Simulation summary

compound	space group	method	result
monoclinic YPb2	P2_1/m, #11	GGA-PBEsol	highest zone-center phonon frequency of the computed cell 152.6 cm⁻¹
monoclinic SnGeSi6	Cm, #8	HSE06	highest zone-center phonon frequency of the computed cell 515.0 cm⁻¹; mixing energy relative to SnSi3 and GeSi3 in the C2/m structure 0.019 meV per atom
monoclinic Bi2Se2BrCl	Pm, #6	SevenNet-l3i5+D3(BJ) (machine-learned potential)	highest zone-center phonon frequency of the computed cell 177.3 cm⁻¹
monoclinic GaAlIn2N4	Pc, #7	GGA-PBEsol	highest zone-center phonon frequency of the computed cell 690.3 cm⁻¹; mixing energy relative to GaAl3N4 and GaIn3N4 in the Pmn21 structure 4.262 meV per atom